Compound & Symmetry & System & Method & Result \\
\hline
BaSrCuAg & F$\bar{4}$3m, cubic & - & HISS & computed band-gap energy 0.0 eV \\
Hf$_2$SnGeO$_8$ & Cmmm, orthorhombic & - & MGGAC & reciprocal of the direction-averaged inverse hole effective mass 1.747 m_0 \\
InGaAlBP$_4$ & I$\bar{4}$, tetragonal & - & PBEsol & computed band-gap energy 1.0 eV \\
Ta$_2$WMoSe$_8$ & P3m1, trigonal & - & rSCAN & near-Fermi-level density of states (DOS, window half-width ≈ 0.4 eV) 0.334 states/eV per atom \\
RbLi2SbBr6 & R-3, #148 & (0001) biaxial strain, ε = -1.6% & HSE06 & minimum optical phonon frequency ω$_{min}$ at the Γ point (imaginary modes negative) 38.01 cm-1 \\
MgGeO$_3$ (magnesium metagermanate) & C2/m, monoclinic & - & AM05 & reciprocal of the direction-averaged inverse hole effective mass 2.872 m_0 \\
CdHgZn$_2$S$_4$ & R3m, rhombohedral & - & EV93 & reciprocal of the direction-averaged inverse hole effective mass 0.508 m_0 \\
MgAsSe2Br & C2/m & - & HSE06 & computed band-gap energy 1.8 eV \\